Compound  Space group  Case  Theory  Remark  Result
alpha-quartz SiO2  P3221  interstitial Cu  DD-RSH-CAM  a lower state may be missing; less sure for a partly filled d or f shell; the host's gap may be too wide; this method missed its lab check  double donor level (+2/+1) above E_v 4.50 eV; double donor level (+2/+1) below E_c 6.43 eV; transition level (+1/-1) above E_v 8.61 eV; transition level (+1/-1) below E_c 2.31 eV
monoclinic zirconia  P2₁/c, No. 14  Rh_Zr  r2SCAN with HSE06 band edges  less sure for a partly filled d or f shell; the host's gap may be too narrow  transition level (-1/-3) above E_v 4.00 eV; transition level (-1/-3) below E_c 1.21 eV
4H-SiC  P63mc  interstitial P  DD-RSH-CAM  a lower state may be missing; this method missed its lab check  transition level (+3/+1) above E_v 1.18 eV; transition level (+3/+1) below E_c 2.16 eV; transition level (+1/-1) above E_v 2.34 eV; transition level (+1/-1) below E_c 1.00 eV
trigonal yttrium oxyfluoride  -  Cuᵢ  r2SCAN with HSE06 band edges  a lower state may be missing; less sure for a partly filled d or f shell; an unsure finite-size correction; the carriers may be the host's own; a charge may not be stable; the host's gap may be too narrow  triple donor level (+3/+2) above E_v 0.58 eV; triple donor level (+3/+2) below E_c 6.06 eV
HfZrO4  P21  B on Hf's site, an ordered alloy  HSE06 hybrid DFT  a charge may not be stable; the host's gap may be too narrow; not checked against measurements  double donor level (+2/+1) above E_v 0.84 eV; double donor level (+2/+1) below E_c 4.91 eV
β-Si3N4  P63/m  interstitial Si, in its lowest form at each charge  HSE06 hybrid DFT  the spin is unsure; not checked against measurements  donor level (+1/0) above E_v 3.59 eV; d(E_T − E_V)/dp, +1/0 level 6 meV/GPa; pressure coefficient of E_C − ε(+1/0) 8 meV/GPa
cubic BN (boron nitride)  F-43m, No. 216  Hᵢ–V_N complex, lowest formation energy configuration for each q  HSE06 hybrid DFT  not checked against measurements  donor level (+1/0) above E_v 3.40 eV; d(E_T − E_V)/dp, +1/0 level -5 meV/GPa; pressure coefficient of E_C − ε(+1/0) 8 meV/GPa
monoclinic YAl₃N₄  Cm, No. 8  Fe_Al, ordered alloy, Wyckoff position 2a, coordinated by 4 N at an average distance of 1.96 Å  DD-RSH-CAM  less sure for a partly filled d or f shell; this method missed its lab check  transition level (+2/0) above E_v 0.69 eV; transition level (+2/0) below E_c 3.58 eV; acceptor ionization energy (0/-1) 2.96 eV; acceptor level (0/-1) below E_c 1.31 eV
MgO  Fm-3m  interstitial N  G₀W₀@r2SCAN + r2SCAN relaxation energies  a lower state may be missing; the host's gap may be too narrow; not converged with the cell's size; not checked against measurements  acceptor ionization energy (0/-1) 4.63 eV
monoclinic hafnium oxide  -  Ba_Hf, N↑ − N↓ equivalent to 0 μB at q = 0 and 1 μB at q = -1  HISS  one charge is never the lowest (negative U); this method missed its lab check  acceptor ionization energy (0/-1) 2.25 eV; acceptor level (0/-1) below E_c 4.33 eV
wurtzite aluminum nitride  P6₃mc, No. 186  V_Al–C_N complex, lowest formation energy configuration for each q  r2SCAN meta-GGA  the pair may not be bound; its two charges lie on unlike sites or axes; not checked against measurements  triple acceptor level (-2/-3) above E_v 2.66 eV; d(E_T − E_V)/dp, -2/-3 level 19 meV/GPa; pressure coefficient of E_C − ε(-2/-3) 23 meV/GPa
orthorhombic Si₂N₂O (disilicon dinitride oxide)  Cmc2₁, No. 36  Hᵢ–B_Si complex, lowest formation energy configuration for each q  HSE06 hybrid DFT  not checked against measurements  donor level (+1/0) above E_v 0.12 eV; d(E_T − E_V)/dp, +1/0 level 57 meV/GPa; pressure coefficient of E_C − ε(+1/0) 1 meV/GPa
magnesium aluminate spinel  Fd-3m, No. 227  Mo_Mg  G₀W₀@r2SCAN + r2SCAN relaxation energies  less sure for a partly filled d or f shell; an unsure finite-size correction; the host's gap may be too narrow; not converged with the cell's size; not checked against measurements  transition level (+4/+3) above E_v 1.73 eV
wurtzite beryllium oxide  -  Siᵢ  G₀W₀@r2SCAN + r2SCAN relaxation energies  a lower state may be missing; the host's gap may be too narrow; not converged with the cell's size; not checked against measurements  acceptor ionization energy (0/-1) 7.53 eV; double acceptor level (-1/-2) above E_v 8.13 eV
tetragonal barium titanate  -  Ni_Ba  r2SCAN with HSE06 band edges  the perfect host is probably unstable at 0 K; less sure for a partly filled d or f shell; the host's gap is unsure; this method missed its lab check  donor level (+1/0) above E_v 1.56 eV; donor ionization energy (+1/0) 1.74 eV; acceptor ionization energy (0/-1) 2.93 eV; acceptor level (0/-1) below E_c 0.38 eV
cuprite cuprous oxide  -  C_Cu  HSE06 + a hydrogenic model with r2SCAN's band mass  spin-orbit coupling matters here, and is left out  donor level (+1/0) above E_v 1.88 eV; donor ionization energy (+1/0) 0.15 eV
single gold atom adsorbed on a suspended SnO monolayer  -  -  rev-vdW-DF2  such values missed their lab check  double donor level (+2/+1) above E_v -0.91 eV; double donor level (+2/+1) below E_c 3.96 eV; ε(+2/+1) − E_vac -6.50 eV; donor level (+1/0) above E_v 0.84 eV; donor ionization energy (+1/0) 2.20 eV; ε(+1/0) − E_vac -4.74 eV
cubic diamond (carbon)  -  Nᵢ, lowest formation energy configuration for each q  r2SCAN meta-GGA  -  acceptor ionization energy (0/-1) 3.49 eV; d(E_T − E_V)/dp, 0/-1 level 1 meV/GPa; pressure coefficient of E_C − ε(0/-1) 4 meV/GPa
Sn on Mo's site in free-standing monolayer 2H-MoTe2  -  -  HSE06 hybrid DFT  such values missed their lab check  donor level (+1/0) above E_v 0.26 eV; donor ionization energy (+1/0) 1.31 eV; ε(+1/0) − E_vac -4.95 eV; acceptor ionization energy (0/-1) 0.77 eV; acceptor level (0/-1) below E_c 0.79 eV; ε(0/-1) − E_vac -4.44 eV
wurtzite GaN  P63mc  Ru on Ga's site  HSE06 hybrid DFT  less sure for a partly filled d or f shell; a lower state may be missing; the host's gap may be too narrow  double donor level (+2/+1) above E_v 0.49 eV; double donor level (+2/+1) below E_c 2.72 eV; donor level (+1/0) above E_v 2.46 eV; donor ionization energy (+1/0) 0.75 eV; acceptor ionization energy (0/-1) 2.92 eV; acceptor level (0/-1) below E_c 0.30 eV
interstitial O in amorphous In-Ga oxide (In:Ga = 1:1)  -  at a site where it rests at charge 0 as a peroxide ion, with O bonded to Ga at 1.89 Å, In at 2.21 Å, and O bonded to In at 2.15 Å, Ga at 2.27 Å, In at 2.37 Å  r2SCAN meta-GGA  a learned potential made the glass; not checked against measurements, and a related check on crystals missed; one site in one model  transition level (0/-2) above E_v 0.75 eV
zincblende cadmium sulfide  F-43m, No. 216  As_Cd  r2SCAN with HSE06 band edges + a hydrogenic model with r2SCAN's band mass  -  donor level (+1/0) above E_v 2.08 eV; donor ionization energy (+1/0) 0.03 eV
cubic zinc telluride  -  Fᵢ  DD-RSH-CAM  a lower state may be missing; spin-orbit coupling matters here, and is left out; this method missed its lab check  transition level (+1/-1) above E_v 0.43 eV; transition level (+1/-1) below E_c 2.38 eV
zincblende indium phosphide  F-43m, No. 216  Ge_In  DD-RSH-CAM + a hydrogenic model with r2SCAN's band mass  this method missed its lab check  donor level (+1/0) above E_v 1.45 eV; donor ionization energy (+1/0) 0.00 eV
zinc-blende GaSb  F-43m  interstitial W  HSE06 hybrid DFT  an unsure finite-size correction; a lower state may be missing; spin-orbit coupling matters here, and is left out; less sure for a partly filled d or f shell; this method missed its lab check  donor level (+1/0) above E_v 0.54 eV; donor ionization energy (+1/0) 0.34 eV
free-standing phosphorene monolayer with Se at one P site  -  -  HSE06 hybrid DFT  a charge is only barely stable; such values missed their lab check  acceptor ionization energy (0/-1) 1.55 eV; acceptor level (0/-1) below E_c 0.04 eV; ε(0/-1) − E_vac -3.91 eV
monoclinic ordered Ga₀.₁₂₅Al₀.₈₇₅N  Cm, No. 8  Mo_Al, ordered alloy, Wyckoff position 4b, coordinated by 4 N at an average distance of 1.89 Å  G₀W₀@r2SCAN + r2SCAN relaxation energies  less sure for a partly filled d or f shell; an unsure finite-size correction; the host's gap may be too narrow; not converged with the cell's size; not checked against measurements  triple donor level (+3/+2) above E_v 1.30 eV
InGaZnO4  P2/m  Os on Ga's site, with its cations ordered, net spin 1 μB at charge +2 and 0 μB at charge +1  HISS  the spin is unsure; this method missed its lab check  double donor level (+2/+1) above E_v 2.36 eV; double donor level (+2/+1) below E_c 1.68 eV
hexagonal lanthanum oxide  -  Oᵢ–Oᵢ complex, lowest formation energy configuration for each q  HSE06 hybrid DFT  not checked against measurements  transition level (-2/-4) above E_v 2.05 eV; d(E_T − E_V)/dp, -2/-4 level 27 meV/GPa; pressure coefficient of E_C − ε(-2/-4) -22 meV/GPa
ferroelectric lithium tantalate  R3c, No. 161  Fᵢ  DD-RSH-CAM  a lower state may be missing; an unsure finite-size correction; the carriers may be the host's own; a charge may not be stable; the guest may have taken a host atom's site; this method missed its lab check  transition level (+5/+3) above E_v 1.35 eV; transition level (+5/+3) below E_c 5.27 eV
CuAu-ordered Ga₀.₅Al₀.₅As  -  Au_Ga, chemically ordered alloy  DD-RSH-CAM  spin-orbit coupling matters here, and is left out; less sure for a partly filled d or f shell  donor level (+1/0) above E_v 0.34 eV; donor ionization energy (+1/0) 1.70 eV; acceptor ionization energy (0/-1) 0.59 eV; acceptor level (0/-1) below E_c 1.45 eV; double acceptor level (-1/-2) above E_v 1.02 eV; double acceptor level (-1/-2) below E_c 1.02 eV
C adatom on free-standing monolayer 2H-MoS₂  -  -  HSE06 hybrid DFT  the same atoms are lower as another defect; such values missed their lab check  acceptor ionization energy (0/-1) 2.28 eV; acceptor level (0/-1) below E_c -0.06 eV; ε(0/-1) − E_vac -4.09 eV